Computed values

VCuSi (P-62m) by r2SCAN => net spin moment 0.61 Bohr magnetons per atom
Lu4FeVO10 (P1) by r2SCAN+U => net spin moment 0.00 Bohr magnetons per atom
Cd2AuSbS4 (P-3m1) by r2SCAN => net spin moment 0.00 Bohr magnetons per atom
CdMn3Se4 (Pmma) by HSE06 => net spin moment 0.00 Bohr magnetons per atom
Ge2MoO7 (I2_12_12_1) by r2SCAN => net spin moment 0.00 Bohr magnetons per atom
PdSi3 (Cmce) by r2SCAN => net spin moment 0.00 Bohr magnetons per atom
WIr3Si4 (P2_1/m) by r2SCAN => net spin moment 0.00 Bohr magnetons per atom
TaFeAs2 (Pnma) by r2SCAN+rVV10 => net spin moment 0.56 Bohr magnetons per atom
NiS (P-3m1) by r2SCAN+rVV10 => net spin moment 0.00 Bohr magnetons per atom
Y3Fe4Si6 (Cmmm) by r2SCAN => net spin moment 0.00 Bohr magnetons per atom
Na4MoSe5 (R-3m) by r2SCAN => net spin moment 0.03 Bohr magnetons per atom
CaVC (P-1) by r2SCAN => net spin moment 0.01 Bohr magnetons per atom
Ga2V5S8 (P1) by r2SCAN => net spin moment 0.00 Bohr magnetons per atom
SrGePN3 (R-3m) by r2SCAN => net spin moment 0.00 Bohr magnetons per atom
Cs3Ag3Bi2 (I-43m) by r2SCAN => net spin moment 0.00 Bohr magnetons per atom
Mo3CrRh11Pt (Amm2) by PBEsol (remark: the magnetic order is undecided) => net spin moment 0.00 Bohr magnetons per atom
Ta2NbCoP2S2 (R3m) by PBEsol => net spin moment 0.00 Bohr magnetons per atom
Ac2FeAlO6 (P4/mbm) by r2SCAN+U => net spin moment 0.00 Bohr magnetons per atom
MnSnVO6 (P21) by r2SCAN+U+rVV10 (remark: the magnetic order is undecided) => net spin moment 0.11 Bohr magnetons per atom
Sc2GaO4 (Immm) by r2SCAN => net spin moment 0.00 Bohr magnetons per atom
In2MoO5 (P2_1/c) by r2SCAN => net spin moment 0.00 Bohr magnetons per atom
Li3Pd2Ga4 (P-3m1) by r2SCAN => net spin moment 0.00 Bohr magnetons per atom
La2MgPtSe5 (P21/c) by r2SCAN => net spin moment 0.00 Bohr magnetons per atom
LaNbO3 (P1) by r2SCAN => net spin moment 0.00 Bohr magnetons per atom